DFT results

SiC (silicon carbide) [No. 216], vanadium on the silicon sublattice at the C-core 30° Shockley partial dislocation, Burgers vector 1/6⟨112⟩, line along ⟨110⟩, glide plane (111), core structure: glide set, with its core atoms paired along the line, one defect per 12.3 Å of line
functional: dielectric-dependent r2SCAN hybrid on r2SCAN geometries
remark: the same calculation in r2SCAN missed its lab check in Si
binding energy to the dislocation (positive = attractive) for a mid-gap Fermi level, charge state 0 at the core and +1 in the bulk: 0.79 eV